{"compound": "orthorhombic NbNi2O5", "space_group": "Pbcn, orthorhombic", "method": "r2SCAN+U", "magnetic moment [μ_B/atom]": 0.00}
{"compound": "hexagonal CoNiPd2", "space_group": "P-6m2, hexagonal", "method": "r2SCAN", "calculated energy band gap [eV]": 0.00}
{"compound": "monoclinic Cr2S5Y2", "space_group": "P21/c, monoclinic", "method": "r2SCAN+rVV10", "remark": "the magnetic order is undecided", "maximum magnetic moment on an individual atom [μB]": 3.40, "Js [T]": 0.26, "magnetic energy difference ΔE = E_other − EFM (lowest-energy other order) [meV per magnetic atom]": -19}
{"compound": "monoclinic As2Cu3", "space_group": "C2/m, monoclinic", "method": "r2SCAN+rVV10", "enthalpy of formation [eV per atom]": 0.04}
{"compound": "KGa3Te8Cl12", "space_group": "R32", "system": "start: HSE06", "method": "G0W0@HSE06", "min. Eg^dir (G0W0, HSE06 start) [eV]": 3.03, "minimum direct gap minus fundamental gap (G0W0 on HSE06) [eV]": 0.05}
{"compound": "triclinic BF6Ni", "space_group": "P-1, triclinic", "method": "r2SCAN+U", "mean atomic volume [A^3/atom]": 11.3}
{"compound": "Al3C2", "space_group": "P-3m1", "method": "r2SCAN", "enthalpy of formation [eV per atom]": -0.14}
{"compound": "trigonal NiTe4Ti", "space_group": "P-3m1, trigonal", "method": "r2SCAN+rVV10", "magnetic moment [μ_B/atom]": 0.00}
{"compound": "cubic BiO8Pt6", "space_group": "Pm-3, cubic", "method": "r2SCAN", "calculated energy band gap [eV]": 0.00}
{"compound": "Mn4Pt2Zn2C", "space_group": "P4/mmm", "system": "(112) surface", "method": "r2SCAN", "surface energy σ [J m-2]": 1.65}
{"compound": "TiMo2Mn2Ru4Zn2Sb", "space_group": "I4/mmm", "system": "(102) surface", "method": "r2SCAN", "workfunction [eV]": 4.25}
{"compound": "Mg6FeRu3", "space_group": "R32", "method": "r2SCAN", "magnetic moment [μ_B/atom]": 0.00}
{"compound": "rhombohedral Al2LaV", "space_group": "R-3m, rhombohedral", "method": "r2SCAN", "maximum magnetic moment on an individual atom [μB]": 2.52, "Js [T]": 0.00, "abs(P(EF)) [%]": 0.00, "magnetic energy difference ΔE = E_other − EFM (lowest-energy other order) [meV per magnetic atom]": -280}
{"compound": "monoclinic N4SiSr2Zn2", "space_group": "C2/c, monoclinic", "method": "r2SCAN", "enthalpy of formation [eV per atom]": -0.82}
{"compound": "ZnGa2O2", "space_group": "P21/c", "method": "r2SCAN+rVV10", "enthalpy of formation [eV per atom]": -1.40}
{"compound": "tetragonal NbSeZr", "space_group": "P4/nmm, tetragonal", "method": "r2SCAN", "enthalpy of formation [eV per atom]": -0.95}
{"compound": "tetragonal H2HfMn2Ti2", "space_group": "I4/mmm, tetragonal", "method": "r2SCAN", "maximum magnetic moment on an individual atom [μB]": 3.24, "Js [T]": 0.45, "abs(P(EF)) [%]": 41, "magnetic energy difference ΔE = E_other − EFM (lowest-energy other order) [meV per magnetic atom]": 31}
{"compound": "triclinic LiAgSn2F10·2H2O", "space_group": "P1, triclinic", "method": "HSE06", "calculated Eg^dir [eV]": 4.20, "calculated band gap including spin-orbit coupling [eV]": 4.13}
{"compound": "tetragonal Fe5Pd", "space_group": "P4/mmm, tetragonal", "method": "r2SCAN", "mean atomic volume [A^3/atom]": 12.5}
{"compound": "rhombohedral NbO3Rb", "space_group": "R-3c, rhombohedral", "method": "r2SCAN", "enthalpy of formation [eV per atom]": -2.72}
{"compound": "ZrTi3CrMn3Fe4", "space_group": "Cm", "method": "PBEsol+DMFT at 600 K with a fixed double counting, paramagnetic", "charge gap of the paramagnetic DMFT solution [eV]": 0.0, "correlation-induced mass enhancement calculated with DMFT": 2.17, "coefficient of the T-linear electronic heat capacity per formula unit in DMFT [mJ/(mol K²)]": 129.2, "maximum root-mean-square z component of the instantaneous local moment in DMFT [μB]": 2.51, "max. long-lived local moment mz (DMFT, PM phase) [μB]": 1.49}
{"compound": "tetragonal AsRh2", "space_group": "P4/nmm, tetragonal", "method": "r2SCAN", "enthalpy of formation [eV per atom]": -0.36}
{"compound": "Ta3BC2", "space_group": "Cmcm", "system": "(010) surface", "method": "r2SCAN", "surface energy σ [J m-2]": 1.57}
{"compound": "monoclinic BiGeS4", "space_group": "C2/m, monoclinic", "method": "r2SCAN+rVV10", "D_calc [g cm⁻³]": 4.86, "energy above the lowest-energy combination of other phases [meV per atom]": 71, "crystal binding energy relative to isolated atoms [eV per atom]": 3.47}